{"compound": "amorphous HfO2 with 6.7 OH per nm²", "system": "reaction O-H* + Hf(NMe2)4 → O-Hf(NMe2)3* + HNMe2 (Hf(NMe2)4 = tetrakis(dimethylamido)hafnium) at a full inhibitor layer of phenylphosphonic acid (bound by PhPO3H2 + OH* → PC6H5O3* + H* + H2O; 3.3 per nm²), less one molecule per cell,, 1.19 nm² cell, gas at 10 Pa", "method": "transition-state theory on HSE06-D3(BJ)//r2SCAN+rVV10", "remark": "not checked against measurements; one patch of a glass that a learned potential made; with estimated vibrations", "log10(r_net / s⁻¹) per site at 150 °C, competing reactions neglected": -0.5, "log10(r_net / s⁻¹) per site at 250 °C, competing reactions neglected": -1.5, "log10(r_net / s⁻¹) per site at 350 °C, competing reactions neglected": -2.1}
{"compound": "pristine TiN(100)", "system": "reaction C2F3O2* + H2 → CF3COOH + H* at a full inhibitor layer of CF3COOH (bound by CF3COOH → C2O2F3* + ½ H2; 5.6 per nm²), 1.78 nm² periodic slab, gas held at 10 Pa", "method": "transition-state theory on rev-vdW-DF2//r2SCAN+rVV10", "remark": "r2SCAN+rVV10 missed its lab check on layers' densities and losses; a higher saddle may lie on the way; the loss may only thin the layer", "log10(r_net / s⁻¹) per site at 150 °C, competing reactions neglected": -23.0, "log10(r_net / s⁻¹) per site at 250 °C, competing reactions neglected": -16.9, "log10(r_net / s⁻¹) per site at 350 °C, competing reactions neglected": -12.8, "log10(r_net / s⁻¹) per site at 450 °C, competing reactions neglected": -9.9}
{"compound": "clean ruthenium (0001) surface", "system": "reaction [C9H22NO3Si]* + Ru(tmm)(CO)3 → [C9H22NO3Si]Ru(tmm)(CO)2* + CO (Ru(tmm)(CO)3 = tricarbonyl(trimethylenemethane)ruthenium) at a full inhibitor layer of (3-aminopropyl)triethoxysilane (bound by APTES → SiC9H22NO3* + ½ H2; 1.3 per nm²), 1.57 nm² periodic slab, gas held at 10 Pa", "method": "transition-state theory on rev-vdW-DF2//r2SCAN+rVV10", "remark": "not checked against measurements; from a constrained structure, not a true saddle; the final products' energy is unknown; with estimated vibrations", "log10(r_net / s⁻¹) per site at 150 °C, competing reactions neglected": -24.0, "log10(r_net / s⁻¹) per site at 250 °C, competing reactions neglected": -19.6, "log10(r_net / s⁻¹) per site at 350 °C, competing reactions neglected": -16.6}
{"compound": "clean copper (111) surface", "system": "reaction SiH2(NEt2)2 → SiH(NEt2)2* + H* (SiH2(NEt2)2 = bis(diethylamino)silane) at a full inhibitor layer of butanethiol (bound by BuSH → C4H9S* + ½ H2; 6.1 per nm²), 1.48 nm² periodic slab, gas held at 10 Pa", "method": "transition-state theory on r2SCAN+rVV10", "remark": "not checked against measurements; a surface atom is drawn up, over an unknown barrier; from a constrained structure, not a true saddle; its electronic state is in doubt; the final products' energy is unknown; with estimated vibrations", "log10(r_net / s⁻¹) per site at 150 °C, competing reactions neglected": -42.7, "log10(r_net / s⁻¹) per site at 250 °C, competing reactions neglected": -35.1, "log10(r_net / s⁻¹) per site at 350 °C, competing reactions neglected": -29.8}
{"compound": "amorphous SiO2 with 4.1 OH/nm²", "system": "reaction O-[C3H9Si]* + GaCl3 → O-GaCl2* + [C3H9Si]Cl at a full inhibitor layer of (dimethylamino)trimethylsilane (bound by SiMe3(NMe2) + H* → SiC3H9* + C2H7N; 2.8 per nm²), less one molecule per cell,, 1.45 nm² periodic slab, gas held at 10 Pa", "method": "transition-state theory on HSE06-D3(BJ)//r2SCAN+rVV10", "remark": "not checked against measurements; one patch of a glass that a learned potential made; the slab has a lower form; with estimated vibrations", "log10(r_net / s⁻¹) per site at 150 °C, competing reactions neglected": -7.6, "log10(r_net / s⁻¹) per site at 250 °C, competing reactions neglected": -6.1, "log10(r_net / s⁻¹) per site at 350 °C, competing reactions neglected": -5.2}
{"compound": "clean molybdenum (110) surface", "system": "reaction MoO2Cl2 → MoO2Cl* + Cl* at a full inhibitor layer of pyridine (bound by pyridine → C5H4N* + ½ H2; 4.6 per nm²), 1.54 nm² periodic slab, gas held at 10 Pa", "method": "transition-state theory on optB88-vdW//r2SCAN+rVV10", "remark": "not checked against measurements; the adsorbed precursor is ionized, so this holds only at about one per cell; the product can fall back, so it assumes a further step that takes 1 s; with estimated vibrations", "log10(r_net / s⁻¹) per site at 250 °C, competing reactions neglected": -7.9, "log10(r_net / s⁻¹) per site at 400 °C, competing reactions neglected": -9.3, "log10(r_net / s⁻¹) per site at 550 °C, competing reactions neglected": -10.2}
{"compound": "amorphous Al2O3 with 7.2 OH/nm²", "system": "reaction O-H* + AsH3 → O-AsH2* + H2 (with that O pulled off the surface in the product's settled form, so that the unit has no bond to the surface), 1.11 nm² periodic slab, gas held at 10 Pa", "method": "transition-state theory on HSE06-D3(BJ)//r2SCAN+rVV10", "remark": "r2SCAN+rVV10 missed its lab check on sticking probabilities; a lower path may exist; a product has no bond to the surface, and might desorb; includes a surface proton's move; one patch of a glass that a learned potential made; the slab has a lower form", "log10(r_net / s⁻¹) per site at 150 °C, competing reactions neglected": -18.0, "log10(r_net / s⁻¹) per site at 250 °C, competing reactions neglected": -14.5, "log10(r_net / s⁻¹) per site at 350 °C, competing reactions neglected": -12.1, "log10(r_net / s⁻¹) per site at 450 °C, competing reactions neglected": -10.4}
{"compound": "clean tungsten (110) surface", "system": "reaction C2H6Si* → CH3* + CH3Si* at a full inhibitor layer of dichlorodimethylsilane (bound by SiMe2Cl2 → SiC2H6* + 2 Cl*; 2.0 per nm²), cell footprint 1.48 nm²", "method": "transition-state theory on optB88-vdW//r2SCAN+rVV10", "remark": "r2SCAN+rVV10 missed its lab check on layers' densities and losses; faster ways of decomposing weren't searched; other bonds change too; the product can fall back, so it assumes a further step that takes 1 s; the products may lie far above their lowest places; with estimated vibrations", "log10(r_net / s⁻¹) per site at 150 °C, competing reactions neglected": 0.9, "log10(r_net / s⁻¹) per site at 250 °C, competing reactions neglected": 0.7, "log10(r_net / s⁻¹) per site at 350 °C, competing reactions neglected": 0.5, "log10(r_net / s⁻¹) per site at 450 °C, competing reactions neglected": 0.4}
{"compound": "a-Si3N4 with an areal density of 4.3 per nm² for NH2 and 4.3 per nm² for NH", "system": "reaction N-[C6H12BO2]* + Hf(NMe2)4 → N-Hf(NMe2)3* + [C6H12BO2]NMe2 (Hf(NMe2)4 = tetrakis(dimethylamido)hafnium) at a full inhibitor layer of pinacolborane (bound by HBpin + H* → BC6H12O2* + H2; 1.7 per nm²), 1.16 nm² periodic slab, gas held at 10 Pa", "method": "transition-state theory on r2SCAN+rVV10", "remark": "not checked against measurements; its edge-sharing tetrahedra may be unusually reactive; one patch of a glass that a learned potential made; the slab has a lower form; with estimated vibrations", "log10(r_net / s⁻¹) per site at 150 °C, competing reactions neglected": -23.7, "log10(r_net / s⁻¹) per site at 250 °C, competing reactions neglected": -20.8, "log10(r_net / s⁻¹) per site at 350 °C, competing reactions neglected": -18.7}
{"compound": "wz-CoO(0001) with 5.7 bridging OH nm⁻², as a model of the native oxide on cobalt", "system": "reaction Ru(EtCp)2 → C14H17Ru* + H* (by C-H scission, and then H2O leaves to the gas; Ru(EtCp)2 = bis(ethylcyclopentadienyl)ruthenium) at a full inhibitor layer of 3-hexyne (bound by hexyne + H* → C6H11*; 2.8 per nm²), 1.40 nm² periodic slab, gas held at 10 Pa", "method": "transition-state theory on HSE06-D3(BJ)//r2SCAN+rVV10", "remark": "not checked against measurements; from a constrained structure, not a true saddle; the highest top is that of the by-product's leaving; the true top may be higher; with estimated vibrations", "log10(r_net / s⁻¹) per site at 150 °C, competing reactions neglected": -28.0, "log10(r_net / s⁻¹) per site at 250 °C, competing reactions neglected": -22.9, "log10(r_net / s⁻¹) per site at 350 °C, competing reactions neglected": -19.4}
{"compound": "H-capped silicon (100)-(2×1) surface, one H on each atom of the dimers", "system": "reaction MoO2Cl2 → MoO2Cl* + Cl* (opening one of the surface's Si-Si bonds), 1.18 nm² periodic slab, gas held at 10 Pa", "method": "transition-state theory on rev-vdW-DF2//r2SCAN+rVV10", "remark": "this method missed its lab check on sticking probabilities; a lower path may exist; a lower, reacted state exists; a spin crossing wasn't calculated; other bonds change too; the product can fall back, so it assumes a further step that takes 1 s; with estimated vibrations", "log10(r_net / s⁻¹) per site at 150 °C, competing reactions neglected": -14.9, "log10(r_net / s⁻¹) per site at 250 °C, competing reactions neglected": -14.7, "log10(r_net / s⁻¹) per site at 350 °C, competing reactions neglected": -14.5, "log10(r_net / s⁻¹) per site at 450 °C, competing reactions neglected": -14.4}